Computed values

Al substituting for Ru at the Σ3 (111)[1-10] symmetric tilt grain boundary in CsCl-type RuAl, 3.24 solute atoms per nm²
functional: DFT (r2SCAN)
min. Al-Ru interatomic distance, d_min: 2.40 Å
minimum Al–Al separation: 2.62 Å
net atomic charge of the Al solute from Bader analysis: 1.65 e
Δδ_n (normal expansion, relative to clean GB): 0.08 Å

Al at the Σ7 STGB (boundary plane (21-30), tilt axis [0001]) in hcp Ru, occupying Ru lattice sites, 1.64 solutes per nm²
functional: DFT (r2SCAN)
min. Al-Ru interatomic distance, d_min: 2.66 Å
net atomic charge of the Al solute from Bader analysis: 1.71 e
Δδ_n (normal expansion, relative to clean GB): 0.03 Å